Task: estimate the BEEF-vdW on rescaled rev-vdW-DF2 geometries result for an atomic O adlayer on the Si-terminated TaSi2(10-12) surface (9.8 O/nm²) (remark: the same calculation in rev-vdW-DF2 missed its lab check on pure metals; metastable, as a structure with one of the layer's atoms under the surface lies lower).
Answer: average binding energy per O with μ_O = E(H2O, g) − E(H2, g), negative if exothermic -1.35 eV